Simulation summary

| compound | symmetry | case | method | remark | mean outward NN displacement Δr around the defect [angstrom] | maximum host-atom displacement [angstrom] |
|---|---|---|---|---|---|---|
| TaSiC₂ | No. 186 | neutral vacant Si site (VSi), periodic cell with 32 atoms | PBEsol | - | 0.168 | 0.191 |
| InPS4 | I-4 | neutral In-on-P antisite, 30-atom cell | PBEsol | - | 0.393 | 0.449 |
| ferroelectric LiTaO3 | R3c | neutral Ta vacancy, 40-atom cell | PBEsol | - | 0.264 | 0.708 |
| ScVSi₂S₂ | No. 99 | neutral Si-on-vanadium antisite defect (Si_V), periodic cell with 24 atoms | PBE | - | 0.022 | 0.189 |
| Ti₃CN₂ | No. 164 | neutral vacant C site (VC), periodic cell with 24 atoms | r2SCAN | - | 0.072 | 0.073 |
| Re₂Al | No. 139 | neutral Al-on-Re antisite defect (AlRe), periodic cell with 27 atoms | PBEsol | - | 0.014 | 0.112 |
| Hf3TiN4 | Pm-3m | neutral Ti-on-Hf antisite, 32-atom cell | r2SCAN | - | -0.008 | 0.051 |
| GaAl₂N₃ | No. 8 | neutral vacant N site (VN) (site 3 of 6), periodic cell with 36 atoms | PBE | - | -0.069 | 0.152 |
| ScTaC₂ | No. 194 | neutral Ta-on-Sc antisite defect (TaSc), periodic cell with 32 atoms | PBEsol | - | -0.060 | 0.065 |
| Si₈C₇Ge | No. 6 | neutral vacant Si site (VSi) (site 4 of 8), periodic cell with 32 atoms | PBE | - | 0.305 | 0.454 |
| ScAl₃N₄ | No. 221 | neutral vacant Al site (VAl), periodic cell with 32 atoms | PBEsol | - | 0.165 | 0.183 |
| SrBaNb₂O₆ | No. 225 | neutral vacant Nb site (VNb), periodic cell with 30 atoms | PBE | - | 0.178 | 0.511 |
| Ta₄N₄SeS₃ | No. 107 | neutral vacant S site (VS) (next to 4 N, 4 S and 5 Ta), periodic cell with 24 atoms | PBEsol | - | -0.060 | 0.217 |
| LiCuAl₁₀O₁₆ | No. 10 | neutral vacant Al site (VAl) (site 2 of 5), periodic cell with 28 atoms | PBEsol | - | 0.186 | 0.241 |
| Fe2Se3O9 | P63/m | neutral Fe vacancy, 28-atom cell | r2SCAN | not the ground state | 0.133 | 0.312 |
| TiHf2NbO8 | Pmmm | neutral O vacancy (next to 2 Hf and 1 Nb), 36-atom cell | LDA | - | -0.088 | 0.264 |
| Os4Cd3Si3 | C2/m | neutral Si vacancy (next to 2 Cd, 5 Os and 5 Si), 30-atom cell | r2SCAN | - | -0.068 | 0.363 |
| Mo₂S₃Se | No. 6 | neutral vacant S site (VS) (site 1 of 3), periodic cell with 36 atoms | r2SCAN+D3(BJ) | - | -0.011 | 0.091 |
| TaWMo₂S₈ | No. 156 | neutral vacant S site (VS) (site 2 of 8), periodic cell with 36 atoms | r2SCAN+D3(BJ) | - | 0.174 | 0.362 |
| BaI2 | P31m | neutral Ba vacancy (site 1 of 2), 27-atom cell | r2SCAN | - | 0.037 | 0.287 |
| SnCdTe2 | R-3m | neutral Sn vacancy, 28-atom cell | PBEsol | - | 0.005 | 0.114 |
| WMoSSe₃ | No. 31 | neutral vacant Se site (VSe) (site 3 of 3), periodic cell with 24 atoms | rVV10 | - | -0.058 | 0.070 |
| InGa3Se3S | P3m1 | neutral Se vacancy (site 1 of 3), 32-atom cell | PBE+D3(BJ) | - | -0.182 | 0.186 |
| sinoite (disilicon dinitride oxide) | - | neutral vacant Si site (VSi), periodic cell with 30 atoms | PBEsol | - | 0.086 | 0.235 |
| In₆GaSb₇ | No. 160 | neutral In-on-Sb antisite defect (InSb) (site 2 of 7), periodic cell with 42 atoms | PBE | - | -0.029 | 0.053 |
| Sr2GaVO6 | Fm-3m | neutral Ga-on-V antisite, 40-atom cell | PBE | - | 0.085 | 0.085 |
| In₃Al₂P₃As₂ | No. 8 | neutral P-on-In antisite defect (PIn) (site 2 of 3), periodic cell with 30 atoms | r2SCAN | - | -0.088 | 0.139 |
| Ru₃Pt₅ | No. 12 | neutral Ru-on-Pt antisite defect (RuPt) (next to 7 Pt and 5 Ru), periodic cell with 24 atoms | PBEsol | - | -0.033 | 0.051 |
| SbSI (antimony sulfoiodide) | No. 62 | neutral vacant Sb site (VSb), periodic cell with 24 atoms | PBE+D3(BJ) | - | 0.018 | 0.392 |
| LiGeTaO5 | C2/c | neutral Ta vacancy, 32-atom cell | PBEsol | - | 0.116 | 0.538 |
| TiPt₃SSe₇ | No. 6 | neutral vacant Pt site (VPt) (next to 2 S and 4 Se), periodic cell with 24 atoms | PBE+D3(BJ) | - | -0.062 | 0.544 |
| ScInAlGaO₆ | No. 146 | neutral vacant Ga site (VGa), periodic cell with 40 atoms | PBEsol | - | 0.230 | 0.360 |